Computed values

[ωB97M-V/SMD//B3LYP-D4] second transition state in the aqueous oxidation of the Si-As bond of SiH2(OH)-AsH2 (a cluster model of arsenic-doped silicon) by H2O2 with NH3, 3 further explicit waters, etchant at 1 mol/L, its parts already together, multistep oxidation; at this point: As-O forms, Si-As breaks, O-O breaks and H transfer: Si-As WBO (bond to leaving group) = 0.58, IAO atomic charge at the Si centre = 1.13 e, IAO atomic charge on the departing As atom = -0.26 e